First-principles data

gas-phase reaction TaBr5 + HF → TaFBr4 + HBr
functional: ωB97M(2)//PBE0-D3(BJ)
remark: not checked against measurements; the reactants first form a complex; the barrier from the reactants' complex may be much higher
single-step enthalpy of the transition state relative to separated reactants at 298 K: 3.8 kJ mol⁻¹

gas-phase reaction WOBr4 + NH3 → WOBr3(NH2) + HBr
functional: ωB97M(2)//ωB97M-V
remark: not checked against measurements; the program warned about an electronic state; the barrier from the reactants' complex may be much higher
single-step enthalpy of the transition state relative to separated reactants at 298 K: 61.1 kJ mol⁻¹

gas-phase reaction Mo(OEt)4 → MoH(OEt)3 + MeCHO
functional: PBE0-D3(BJ)//ωB97M-V
remark: not checked against measurements; the saddle lies below the separated products
ΔH‡_298K for a single step: 124.3 kJ mol⁻¹

gas-phase reaction AlH2Et → AlH3 + C2H4
functional: r²SCAN-D4//PBE0-D3(BJ)
remark: the same calculation in ωB97M-V missed its lab check; the saddle lies below the separated products
ΔH‡_298K for a single step: 99.2 kJ mol⁻¹

gas-phase silylation Ru(C2H5)Cp(CO)2 + SiHCl3 → Ru(SiCl3)Cp(CO)2 + C2H6
functional: PW6B95-D3(BJ)//ωB97X-D3(BJ)
remark: not checked against measurements; part of the path wasn't followed, so the barrier may be higher
enthalpic barrier at 298 K from infinitely separated reactants along the singlet reaction path: 145.0 kJ mol⁻¹

gas-phase formation of AlH(C₂H₅)₂ and CH₃CH₂SiH₂SiH₃ from Al(C₂H₅)₃ and Si₂H₆ via ligand exchange
functional: r²SCAN-D4//ωB97X-D3(BJ)
remark: not checked against measurements
enthalpic barrier at 298 K from infinitely separated reactants along the singlet reaction path: 67.4 kJ mol⁻¹

gas-phase reaction Te(OEt)2 + NH3 → Te(NH2)(OEt) + EtOH
functional: r²SCAN-D4//PBE0-D3(BJ)
remark: not checked against measurements; the barrier from the reactants' complex may be much higher
single-step enthalpy of the transition state relative to separated reactants at 298 K: 59.4 kJ mol⁻¹

gas-phase reaction Bi(NEtMe)3 + H2O → Bi(NEtMe)2(OH) + HNEtMe
functional: ωB97M-V//PBE0-D3(BJ)
remark: not checked against measurements; the barrier from the reactants' complex may be much higher
single-step enthalpy of the transition state relative to separated reactants at 298 K: 1.8 kJ mol⁻¹
Gibbs free energy of activation at 298 K and 1 bar (one step, relative to separated reactants): 48 kJ mol⁻¹
Gibbs free energy of activation at 500 K and 1 bar (one step, relative to separated reactants): 80 kJ mol⁻¹
Gibbs free energy of activation at 700 K and 1 bar (one step, relative to separated reactants): 111 kJ mol⁻¹